Mn impurity in a Σ7 [1̄11](321) symmetric tilt boundary of FCC Rh, substitutional (Rh replaced), solute loading 3.7 atoms per nm² by r2SCAN -> shortest Mn-Rh distance 2.67 Å, Bader charge of the Mn solute 0.90 e, expansion normal to the boundary, relative to the clean one 0.00 Å, magnetic moment of the Mn solute 3.73 μB
bare Cu(111) facet, reaction AlMe3 → AlMe2* + Me* (dissociative adsorption), 0.88 nm² slab cell by r2SCAN+rVV10 (remark: not checked against measurements) -> adsorption energy before reaction (negative if bound) -1.10 eV, reaction energy (from the separated reactants to the product) -1.12 eV
CoSi2 (Fm-3m), fluorite-type structure, in biaxial tension in (110), equal strains in the plane, free along its normal by r2SCAN -> strain energy (at 0.8% biaxial strain) 1.5 meV/atom, strain energy (at 2% biaxial strain) 9.2 meV/atom, strain energy (at 4% biaxial strain) 32.8 meV/atom
bare Ru(0001), reaction RuO4 → RuO3* + O* at a full inhibitor layer of butylphosphonic acid (bound by BuPO3H2 → PC4H10O3* + ½ H2; 5.7 per nm²), 1.57 nm² cell by r2SCAN+rVV10 (remark: not checked against measurements; includes a rearrangement of the surface; other bonds change too; the inhibitors move aside, over an unknown barrier; the reference layer relaxed to a lower form) -> reaction energy (from the separated reactants to the adsorbed products) -3.03 eV
amorphous Ga2O3, Ga atom (bonded to 4 O; 3.13 Å from the defect) at an O vacancy (charge 0; the missing O was bonded to 3 Ga; nearest metals Ga at 1.1 Å, Ga at 1.7 Å, Ga at 2.6 Å, Ga at 3.1 Å and Ga at 3.5 Å) by HSE06 on r2SCAN geometries (remark: such values missed their lab check; a learned potential made the glass) -> quadrupole coupling C_Q of ⁷¹Ga -13.2 MHz
reduced-density amorphous InGaZnO₄ (ρ = 5.24 g cm⁻³), H atom (neighbours Ga at 1.65 Å (which has 3 O), Zn at 1.74 Å (3 O); nearest O at 2.40 and 2.59 Å) at an O vacancy holding one H (charge +1; as H on metal; the missing O was bonded to 1 Ga and 2 Zn; nearest metals Ga at 1.9 Å, Zn at 2.1 Å, Zn at 2.2 Å, Zn at 3.0 Å and Ga at 3.0 Å) by HSE06 on r2SCAN geometries (remark: such values missed their lab check, which had only other elements; a learned potential made the glass; includes a lasting rearrangement of the glass) -> quadrupole coupling C_Q of ²H 0.088 MHz, field-gradient asymmetry η 0.10
SiCl₄(ads) on Mo₃Si(110) with Si termination by rev-vdW-DF2 -> zero-point energy change on adsorption 0.02 eV, net Bader charge on the adsorbate -0.05 e, work function change on adsorption (one adsorbate per 1.35 nm²) -0.20 eV, highest harmonic wavenumber of the adsorbate 594 cm-1
monoclinic (P21/c) HfO2, clamped to the polar phase's (011) plane at -1% biaxial strain, in its own lowest orientation by r2SCAN+rVV10 (remark: not checked against measurements) -> mean static permittivity (at fixed strain) 20.7, static permittivity normal to the film (at fixed strain, with its long axis at about 45° to the film's normal, its twofold axis in the film's plane and the normal within its acute angle) 17.4, mean optical permittivity 4.57, lowest principal static permittivity (at fixed strain) 15.2, middle principal static permittivity (at fixed strain) 21.5, highest principal static permittivity (at fixed strain) 25.5
Si₂N₂O (No. 36), O-site vacancy paired with an O-site vacancy (VO–VO), charge +2, atom: Si with 3 N at 1.65 Å, 2.2 Å from the defect by r2SCAN (remark: the vacancy's electrons may be shared out unevenly) -> Bader charge of Si (ground state) 2.95 e, change in the Bader charge of Si (from the perfect crystal) -0.18 e
dissociative electron ionisation of an isolated Ru(C₄H₆)(CO)₂ molecule into Ru(C₄H₆)(CO)⁺, neutral CO and 2 outgoing electrons, ligand: butadiene by ωB97M-V//ωB97X-D3(BJ) (remark: not checked against measurements; far from the other functionals) -> thermochemical threshold energy at 0 K 8.65 eV
Ru/Ti(0001) (single adatom, 3% biaxial compression) by PBEsol (remark: probably depends on the cell's size; the clean slab's structure differs between functionals) -> distance to the nearest Ti atom (at the easiest hop's saddle) 2.23 Å, height above the clean surface's outermost atom (at the easiest hop's saddle) 1.24 Å, magnitude of its Hirshfeld spin moment (at the easiest hop's saddle) 0.00 μB
zinc blende GaAs (No. 216), Zn on the Ga site (ZnGa), charge -1, atom: As with 3 Ga at 2.43 Å and 1 Zn at 2.44 Å, 2.4 Å from the defect by r2SCAN -> Bader charge of As (ground state) -0.68 e, change in the Bader charge of As (from the perfect crystal) -0.01 e
the aqueous half-reaction [Pt(OH)3(H2O)3]⁺ + 2 e⁻ ⇌ [Pt(OH)3(H2O)]⁻ + 2 H2O by ωB97M-V/SMD//B3LYP-D4 with no outer waters and a literature proton hydration energy (remark: this method missed its lab check; the method's mean absolute error on like measurements is 0.49 V) -> standard reduction potential vs SHE 0.82 V
BHCl₂* dissociation to BHCl* + Cl* at the (321) surface of molybdenum by RPBE//rev-vdW-DF2 -> activation barrier from the adsorbed reactant 0.06 eV, energy of the transition state relative to the gas-phase reactant -1.35 eV
bare W(110), reaction Hf(NMe2)4 → C8H23HfN4* + H* (by C-H scission; Hf(NMe2)4 = tetrakis(dimethylamido)hafnium) at a full inhibitor layer of hexafluoroacetylacetone (enol) (bound by Hhfac → C5HO2F6* + ½ H2; 2.0 per nm²), 1.48 nm² cell, gas at 10 Pa by transition-state theory on r2SCAN+rVV10 (remark: not checked against measurements; a product has no bond to the surface, and might desorb; the inhibitors move aside, over an unknown barrier; with estimated vibrations) -> log10 of the reverse rate constant in s⁻¹ (250 °C) 4.1
amorphous phase of In-Ga-Zn-O with 2:2:1 cation stoichiometry, Zn atom (bonded to 4 O at 1.91 to 2.06 Å), non-defective cell, melt-quench realization 5 by HSE06 on r2SCAN geometries (remark: such values missed their lab check; a learned potential made the glass) -> quadrupole coupling C_Q of ⁶⁷Zn 15.2 MHz
the reaction Ti(Cp)* → Ti(cyclo[CCHCHCHCH])* + H* on Si-terminated TiSi(210) (axes b < c < a) by optB88-vdW//rev-vdW-DF2 (remark: the same calculation in rev-vdW-DF2 missed its lab check; the barrier may be too low, as DFT didn't follow the whole path) -> activation barrier from the adsorbed reactant 1.05 eV
wurtzite ZnO (P63mc), Mn on Zn's site, charge +1, spin 2, about Cs symmetry, nucleus: Zn with 4 O at 1.95 to 2.00 Å, 3.32 Å from the atom with the most spin, mean of 2 alike by DD-PBE0 on HSE06 geometries -> quadrupole coupling eQVzz/h of ⁶⁷Zn 11.1 MHz, net spin on the atom (in its Voronoi cell) 0.007 electrons
a shorted capacitor of tetragonal (P4mm) BaTiO3 (001) between Ni-ended NiAl(001) electrodes, 16 cation planes thick, ending in TiO2 below and BaO above, CsCl-type NiAl strained to fit the film, abrupt single-domain model, polarized toward the top interface, reached by spontaneous reversal from the opposite polarity by PBEsol on r2SCAN+rVV10 geometries (remark: the same calculation in HSE06 missed its lab check; a band edge is near the Fermi level in r2SCAN+rVV10, so carriers may spill into the film) -> electron barrier (interface that the polarization points away from) 0.20 eV, electron barrier (interface that the polarization points toward) 0.14 eV, hole barrier (interface that the polarization points away from) 1.62 eV, hole barrier (interface that the polarization points toward) 1.69 eV
Al/Rh-terminated RhAl(110) with one Rh atom 4.3 Å below the surface replaced by W by rev-vdW-DF2 -> height of W above the clean surface's top atoms -4.29 Å, displacement of W from the lattice site 0.05 Å, distance from W to the nearest Al 2.61 Å, distance from W to the nearest Rh 2.99 Å, Bader charge of W -1.88 e, largest displacement of a host atom 0.06 Å
NH₂/NH-terminated β-Si₃N₄(0001) (6.0 NH₂ nm⁻², 6.0 NH nm⁻²), reaction N-H* + Ta(NMe2)5 → N-Ta(NMe2)4* + HNMe2 (first ligand exchange), 1.50 nm² slab cell by r2SCAN+rVV10 (remark: this method missed its lab check on barriers; includes a rearrangement after desorption) -> overall barrier (largest rise from any state to a later one, desorption included) 1.54 eV
α-cristobalite SiO2(101) with 4.9 single silanols per nm², band of the rock of CH2 bonded to C and N (mixed with the rock of CH3 bonded to C; rock of CH3 bonded to N; the higher in wavenumber of 2 such; one mode per cell) at the reacting site after the step O-H* + Hf(NEtMe)4 → O-Hf(NEtMe)3* + HNEtMe, 1.6 nm² cell by r2SCAN+rVV10 (remark: the product may have lower forms) -> share of the named motion in the band 32 %
vapor-phase ligand metathesis of CrO₂Cl₂ with Al(CH₃)₃ giving CrO₂(CH₃)Cl and Al(CH₃)₂Cl by PW6B95-D3(BJ)//ωB97X-D3(BJ) (remark: not checked against measurements; a species has a lower, rearranged form) -> reaction enthalpy at 298 K -90.0 kJ/mol
gas-phase dissociation Mg(NEtMe)(OH)⁻ → Mg(OH)⁻ + NEtMe by ωB97M-V//ωB97X-D3(BJ) (remark: not checked against measurements) -> dissociation energy at 0 K 1.98 eV